Computed values

DFT (r2SCAN) gives KCr4O8 in I4/m a calculated band gap in the semiconducting spin channel of 3.43 eV.

hybrid DFT (HSE06) predicts that a tellurium-on-chlorine antisite in GaTeCl in Pnnm has a (+2/+1) level relative to the valence band maximum of 0.07 eV, a (+2/+1) level's depth below the conduction band minimum of 2.95 eV, a (+1/0) level relative to the valence band maximum of 1.02 eV, a donor ionization energy (+1/0) of 2.01 eV, an acceptor ionization energy (0/-1) of 1.72 eV and a (0/-1) level's depth below the conduction band minimum of 1.31 eV.